First-principles data

CoNiIn6 (Pmn21) by r2SCAN meta-GGA (remark: doubtful: the average over energy may be far from the value at the Fermi level itself, and can even change the other way) -> density of states within about 0.4 eV of the Fermi level 0.447 states/eV per atom
C15 TaV2 (Fd-3m) by HSEsol -> density of states within about 0.4 eV of the Fermi level 0.965 states/eV per atom
AuSeTl (C2/m), Sb on the Se site (SbSe), 1 in 12 by DFT (PBEsol) -> density of states within about 0.4 eV of the Fermi level 0.175 states/eV per atom
IrNi (R-3m) by r2SCAN+rVV10 -> density of states within about 0.4 eV of the Fermi level 1.330 states/eV per atom
Ag2CuS4Sb (I-42m), P on the S site (PS), 1 in 16 by r2SCAN+SOC -> density of states within about 0.4 eV of the Fermi level 0.249 states/eV per atom
TaIr (Pmma), Au substituting for Ir (site 1 of 2), 1 in 12 by optB86b-vdW -> density of states within about 0.4 eV of the Fermi level 0.755 states/eV per atom
FeCo5Ga6 (C2/m), Si substituting for Ga (next to 6 Co and 2 Fe), 1 in 12 by SCAN+rVV10 -> density of states within about 0.4 eV of the Fermi level 0.456 states/eV per atom
Cu3Mo2Pt6W (Cmmm) by OFR2 -> density of states within about 0.4 eV of the Fermi level 0.564 states/eV per atom
Ge4N3Sc10 (I4/mmm), neutral N monovacancy (VN) (site 1 of 2), 34-atom cell by DFT (PBEsol) -> density of states within about 0.4 eV of the Fermi level 0.690 states/eV per atom
Zr2VNi3 (R-3m), neutral Ni-on-V antisite, 24-atom cell by DFT (PBEsol) -> density of states within about 0.4 eV of the Fermi level 1.147 states/eV per atom
Ag3Co3CuIr (P-4m2), In on the Ir site (InIr), 1 in 4 by r2SCAN meta-GGA -> density of states within about 0.4 eV of the Fermi level 0.638 states/eV per atom, spin polarisation near the Fermi level -60.90 %, net spin moment of the cell 25.49 μB, largest spin moment on one atom 2.064 μB
La2NiZn3 (Pmm2), Cd on the Zn site (CdZn) (next to 1 Ni and 2 Zn), 1 in 12 by r2SCAN+SOC -> density of states within about 0.4 eV of the Fermi level 0.783 states/eV per atom